When a tetragonal Cr₂MnFeAl₂(103) slab (space group P4mm) is calculated with r2SCAN meta-GGA, the surface energy is 1.70 J/m².
We ran r2SCAN meta-GGA on orthorhombic TlF₃ (space group Pnma) and found that its formation energy is -2.01 eV per atom. As measured, TlF3 (Pnma) has a formation enthalpy of -573 kJ/mol (orthorhombic).
We ran r2SCANh on orthorhombic Rb₂Bi(IO₃)₅ (space group Aem2) and found that its magnetic moment is 0.00 μB per atom.
We ran r2SCAN meta-GGA on a tetragonal Ta₂Si(211) slab (space group I4/mcm) and found that its work function is 4.39 eV.
When TlGaTe2 (space group I4/mcm) (start: r²SCAN) is calculated with G0W0@r2SCAN, the least direct gap by G0W0 from r2SCAN is 1.27 eV and the excess of the least direct gap over the band gap by G0W0 from r2SCAN is 0.03 eV.
When an orthorhombic NbPdGe(210) slab (space group Pnma) is calculated with r2SCAN+rVV10, the work function is 4.71 eV.
When a cubic Cd(100) slab (space group Fm3̄m) is calculated with r2SCAN+rVV10, the surface energy is 0.88 J/m². As measured, Cd (phase not stated) has a mean surface energy of 0.67 J/m² (573 K).
When orthorhombic NaCaAsO₄ (space group Pnma) is calculated with HSE06 hybrid DFT, the calculated least direct gap is 5.71 eV.
When a monoclinic Ba₂AlGe₂(001) slab (space group C2/m) is calculated with DFT (PBEsol), the surface energy is 0.33 J/m².
When Sr2Mg2Bi3 (space group C2/m) is calculated with r2SCAN+rVV10, the volume is 32.8 Å³ per atom.
We ran r2SCAN+rVV10 on orthorhombic Pd₂SnBi (space group Pmmn) and found that its formation energy is -0.41 eV per atom.
We ran the study of doping limits (r2SCAN, against HSE06's band edges) on AgCuInAlTe4 (space group I-4) and found that its n-type doping limit below the conduction-band bottom is 0.50 eV and its p-type doping limit above the valence-band top is -0.14 eV.